Simulation summary

AuSrBaP (F-43m) by r²SCAN+rVV10 -> E(VB) − E(VB−1) 0.78 eV
Pt2HfSr (P4/mmm) by r2SCAN meta-GGA -> shear modulus 40.8 GPa, Young's modulus (Y) 108 GPa, lateral contraction ratio ν 0.32, ρ_calc 12.7 g cm⁻³, bulk modulus under hydrostatic loading 101 GPa, universal anisotropy factor AU 0.23
Ir2FeGe4 (C2/m) by r2SCAN meta-GGA -> magnetization M 0.00 μ_B/atom
MoLiCs2F6 (Fm-3m) by r²SCAN+U -> theoretical min. direct gap 5.04 eV